With r2SCAN+U+rVV10, we obtain for V₃OF₁₁ in P2₁, monoclinic a Ps of 21.6 μC/cm² and an upper limit of the energy barrier to polarisation reversal of 21.2 meV atom⁻¹.
With r²SCAN, we obtain for KZn(BH₄)₃ in R3, rhombohedral a Ps of 0.0 μC/cm², an upper limit of the energy barrier to polarisation reversal of 0.2 meV atom⁻¹, an upper bound on the polar well depth of 0.2 meV atom⁻¹ and a total-energy difference E(nonpolar reference) − E(polar) of 0.2 meV atom⁻¹.